the gas-phase ion-pair formation e⁻ + ZrCl3Br → ZrCl3⁺ + Br⁻ + e⁻ was studied in r2SCAN-D4//ωB97X-D3(BJ) (remark: not checked against measurements), where its thermochemical threshold at 0 K equals 8.74 eV.
Within PBE0-D3(BJ)/SMD//B3LYP-D4, Mo–O bond cleavage in MoO2(OH)-OMoO2OH (MoO3 cluster model) by acetic acid in aqueous solution (3 additional explicit waters, etchant concentration 1 mol/L, via initial coordination of the entering group to the metal) (remark: this method missed its lab check; the change with temperature is unreliable; rough, as its top isn't a saddle; B3LYP-D4 and ωB97M-V disagree, so the saddle may be misplaced; the metal has fewer neighbors than in many solids, so may react far more easily than its film; the metal may hold too few waters; ωB97M-V's barriers on metals are below measured ones; forms with a further bridge, which can be much lower, were left out) is found to have a log10 of the reaction rate per bond in 1/s from the Eyring equation at 80 °C with 1 M etchant of 6.1.
Within PBEsol + Boltzmann transport with electron-phonon scattering, B2 ScAl [Pm-3m] (remark: the same calculation in r2SCAN missed its lab check) is found to have an intrinsic (phonon-limited) resistivity ρ at 295 K of 15.4 micro-ohm cm and an electron mean free path λ at 295 K, from the ρλ product and the phonon-limited resistivity of 13.0 nm.
Within HSE06+rVV10 on r2SCAN+rVV10 geometries, lone Re atom on a one-layer-thick, defect-free h-BN membrane without a substrate (remark: not checked against measurements; assumes that the spin changes freely) is found to have an energy barrier for passing through the monolayer from the landing site of 5.34 eV.